First-principles data

ωB97X-D3(BJ) gives the transition state of the gas-phase silylation Cu(dmap)2 + SiH2Cl2 → Cu(SiHCl2)(dmap) + Hdmap (doublet path, step 2 of 2; Hdmap: 1-dimethylamino-2-propanol, dmap: 1-dimethylamino-2-propoxide) a magnitude of the imaginary wavenumber of 83 cm-1, a Hirshfeld partial charge summed over the first reactant's atoms of 0.41 e and a net spin population on the first reactant fragment of 0.99.

ωB97X-D3(BJ) predicts that the saddle point on the gas-phase ligand-exchange path from RhCl3 + SiH3N(CH3)2 to Rh(N(CH3)2)Cl2 + SiH3Cl (triplet PES) has a magnitude of the imaginary wavenumber of 92 cm-1, a Hirshfeld partial charge summed over the first reactant's atoms of -0.12 e and a net spin population on the first reactant fragment of 2.00.

ωB97X-D3(BJ) gives the transition state of the gas-phase protolysis Mo((CH3)3CN)2(N(CH3)2)2 + N2H4 → Mo((CH3)3CN)2(N(CH3)2)(NH2NH) + HN(CH3)2 (singlet PES) a magnitude of the imaginary wavenumber of 1275 cm-1 and a Hirshfeld partial charge summed over the first reactant's atoms of 0.08 e.

ωB97X-D3(BJ) gives the gas-phase transition state leading from Ir(CH<sub>2</sub>CHCH<sub>2</sub>)(CO)<sub>3</sub> and N<sub>2</sub>H<sub>4</sub> to the oxidative-addition product Ir(CH<sub>2</sub>CHCH<sub>2</sub>)(NH<sub>2</sub>)<sub>2</sub>(CO)<sub>3</sub> (singlet PES) a magnitude of the imaginary wavenumber of 679 cm-1, a Hirshfeld partial charge summed over the first reactant's atoms of -0.09 e and a magnitude of the summed atomic spin populations of the first reactant of 0.23.

ωB97X-D3(BJ) gives the transition state of the gas-phase ligand exchange BHCl2 + SiH4 → BH2Cl + SiH3Cl (singlet path) a magnitude of the imaginary wavenumber of 321 cm-1, a d(B–Si) of the additional bond between the reactants of 2.41 Å, a MBO(B–Si) for the additional bond between reactants 1 and 2 of 0.21 and a Hirshfeld partial charge summed over the first reactant's atoms of -0.13 e.

ωB97X-D3(BJ) predicts that the transition state of the gas-phase addition MoO2(acac)2 + BCl3 → MoO(BCl2O)(acac)2Cl (singlet path, step 1 of 2; acac: acetylacetonate) has a magnitude of the imaginary wavenumber of 88 cm-1 and a Hirshfeld partial charge summed over the first reactant's atoms of 0.36 e.

ωB97X-D3(BJ) predicts that the transition state of the gas-phase oxidative addition IrCp(CO) + HBr → IrHCpBr(CO) (reaction in the triplet state) has a magnitude of the imaginary wavenumber of 20 cm-1, a Hirshfeld partial charge summed over the first reactant's atoms of 0.23 e and a net spin population on the first reactant fragment of 1.39.

ωB97X-D3(BJ) predicts that the transition state of the gas-phase protolysis Zr(OH)F3 + H2O → Zr(OH)2F2 + HF (singlet path) has a magnitude of the imaginary wavenumber of 285 cm-1 and a Hirshfeld partial charge summed over the first reactant's atoms of -0.02 e.

ωB97X-D3(BJ) predicts that the transition state of the gas-phase abstraction Cu(P(CH3)3)Cp + Cl → Cu(P(CH2)(CH3)2)Cp + HCl (doublet-state reaction) has a magnitude of the imaginary wavenumber of 1006 cm-1, a Hirshfeld partial charge summed over the first reactant's atoms of 0.24 e and a net spin population on the first reactant fragment of 0.70.

ωB97X-D3(BJ) gives the activated complex of the bimolecular gas-phase abstraction in which VOCl<sub>3</sub> and CH<sub>3</sub> react to form VOCl<sub>2</sub> and CH<sub>3</sub>Cl (doublet-state reaction) a magnitude of the imaginary wavenumber of 507 cm-1, a d(V–C) of the additional bond between the reactants of 3.96 Å, a MBO(V–C) for the additional bond between reactants 1 and 2 of 0.14, a Hirshfeld partial charge summed over the first reactant's atoms of -0.09 e and a net spin population on the first reactant fragment of 0.26.

ωB97X-D3(BJ) predicts that the transition state for the gas-phase ligand-exchange reaction Sn(CH<sub>3</sub>)<sub>4</sub> + SiCl(CH<sub>3</sub>)<sub>3</sub> → Sn(CH<sub>3</sub>)<sub>3</sub>Cl + Si(CH<sub>3</sub>)<sub>4</sub> (singlet PES) has a magnitude of the imaginary wavenumber of 269 cm-1 and a Hirshfeld partial charge summed over the first reactant's atoms of 0.22 e.

ωB97X-D3(BJ) predicts that the first-order saddle point on the gas-phase protolysis pathway from Zn(C<sub>2</sub>H<sub>5</sub>)(OH) + H<sub>2</sub>O to Zn(OH)<sub>2</sub> + C<sub>2</sub>H<sub>6</sub> (singlet PES) has a magnitude of the imaginary wavenumber of 1434 cm-1, a d(Zn–H) of the additional bond between the reactants of 1.82 Å, a MBO(Zn–H) for the additional bond between reactants 1 and 2 of 0.14 and a Hirshfeld partial charge summed over the first reactant's atoms of 0.12 e.

ωB97X-D3(BJ) gives the transition state of the gas-phase protolysis V(N(CH3)2)4 + CH3OH → V(N(CH3)2)3(CH3O) + HN(CH3)2 (doublet-state reaction) a magnitude of the imaginary wavenumber of 758 cm-1, a Hirshfeld partial charge summed over the first reactant's atoms of 0.02 e and a net spin population on the first reactant fragment of 0.97.

B3LYP-D4/C-PCM gives the third transition state in the aqueous cleavage of the Zn-O bond of Zn(OH)(H2O)2-OZn(OH)(H2O)2 (a cluster model of an oxide of In, Ga, Zn or Sn, such as IGZO or ITO) by H2PO4⁻ (3 further explicit waters, etchant at 1 mol/L, a path on which the metal first binds the new group; at this point: Zn-O breaks) a magnitude of the imaginary wavenumber of 51 cm-1.

ωB97X-D3(BJ) predicts that the transition state of the gas-phase oxidative addition Ir(acac)(CO)2 + GeH4 → IrH(GeH3)(acac)(CO)2 (singlet path; acac: acetylacetonate) has a magnitude of the imaginary wavenumber of 177 cm-1 and a Hirshfeld partial charge summed over the first reactant's atoms of -0.02 e.

B3LYP-D4/C-PCM gives TS1 (In(OH)<sub>2</sub>(H<sub>2</sub>O)-NHIn(OH)<sub>2</sub>(H<sub>2</sub>O) + H<sub>3</sub>PO<sub>4</sub>, In–N cleavage, InN cluster model, aq.) (3 further explicit waters, etchant at 1 mol/L, a path on which the metal first binds the new group; at this point: In-O forms) a magnitude of the imaginary wavenumber of 71 cm-1, a bond-forming In–O distance of 2.813 Å and a bond angle between the attacking and departing groups of 79 degrees.

ωB97X-D3(BJ) predicts that the transition state of the gas-phase ligand exchange Ti(N(CH3)2)3Cp + AlCl3 → Ti(N(CH3)2)2CpCl + Al(N(CH3)2)Cl2 (singlet PES) has a magnitude of the imaginary wavenumber of 60 cm-1 and a Hirshfeld partial charge summed over the first reactant's atoms of 0.20 e.

ωB97X-D3(BJ) predicts that the first-order saddle point on the gas-phase protolysis pathway from BBr<sub>3</sub> + CH<sub>3</sub>CH<sub>2</sub>OH to BBr<sub>2</sub>OCH<sub>2</sub>CH<sub>3</sub> + HBr (singlet PES) has a magnitude of the imaginary wavenumber of 943 cm-1 and a Hirshfeld partial charge summed over the first reactant's atoms of -0.23 e.

ωB97X-D3(BJ) predicts that the transition state for the gas-phase ligand-exchange reaction GeCl(CH<sub>3</sub>)<sub>3</sub> + Al(CH<sub>3</sub>)<sub>3</sub> → Ge(CH<sub>3</sub>)<sub>4</sub> + Al(CH<sub>3</sub>)<sub>2</sub>Cl (singlet PES) has a magnitude of the imaginary wavenumber of 216 cm-1 and a Hirshfeld partial charge summed over the first reactant's atoms of 0.17 e.

ωB97X-D3(BJ) gives the first-order saddle point on the gas-phase protolysis pathway from SiH<sub>2</sub>INH<sub>2</sub> + NH<sub>3</sub> to SiH<sub>2</sub>(NH<sub>2</sub>)<sub>2</sub> + HI (singlet PES, step 2/2) a magnitude of the imaginary wavenumber of 203 cm-1 and a Hirshfeld partial charge summed over the first reactant's atoms of -0.10 e.

ωB97X-D3(BJ) gives the first-order saddle point on the gas-phase protolysis pathway from Sn(OH)Cl<sub>3</sub> + H<sub>2</sub>O to Sn(OH)<sub>2</sub>Cl<sub>2</sub> + HCl (singlet PES) a magnitude of the imaginary wavenumber of 615 cm-1 and a Hirshfeld partial charge summed over the first reactant's atoms of -0.05 e.

ωB97X-D3(BJ) gives the transition state of the gas-phase abstraction Rh(Me-amd)(CO)2 + NH2 → Rh(CH3NC(CH3)NCH2)(CO)2 + NH3 (doublet path; Me-amd: N,N'-dimethylacetamidinate) a magnitude of the imaginary wavenumber of 482 cm-1, a d(Rh–N) of the additional bond between the reactants of 2.04 Å, a MBO(Rh–N) for the additional bond between reactants 1 and 2 of 0.62, a Hirshfeld partial charge summed over the first reactant's atoms of 0.16 e and a net spin population on the first reactant fragment of 0.88.

ωB97X-D3(BJ) gives the transition state for the gas-phase ligand-exchange reaction TaH(CH<sub>3</sub>)<sub>2</sub>Cl<sub>2</sub> + BH<sub>3</sub> → TaH<sub>2</sub>(CH<sub>3</sub>)Cl<sub>2</sub> + BH<sub>2</sub>CH<sub>3</sub> (singlet PES, step 2/2) a magnitude of the imaginary wavenumber of 189 cm-1, a d(Ta–B) of the additional bond between the reactants of 2.26 Å, a MBO(Ta–B) for the additional bond between reactants 1 and 2 of 0.54, a d(Ta–H) of the additional bond between the reactants of 2.10 Å, a MBO(Ta–H) for the additional bond between reactants 1 and 2 of 0.25 and a Hirshfeld partial charge summed over the first reactant's atoms of 0.13 e.